Computed values

- Ir(111) with adsorbed AlH₃: rev-vdW-DF2 (remark: a bond is so stretched that an adsorbate may be little more than its pieces) minimum adsorbate–surface Al–Ir distance 2.46 Å, minimum adsorbate–surface H–Ir distance 1.63 Å, Al–H bond length in the adsorbate 1.58 Å
- AlH2(CH3) adsorbed on Al/Ir-terminated IrAl(110): rev-vdW-DF2 (remark: a bond is so stretched that an adsorbate may be little more than its pieces) minimum adsorbate–surface Al–Ir distance 2.46 Å, d_min(Al_ads-Al_surf) 2.83 Å, minimum adsorbate–surface H–Ir distance 1.64 Å, Al–C bond length in the adsorbate 1.94 Å, C–H bond length in the adsorbate 1.10 Å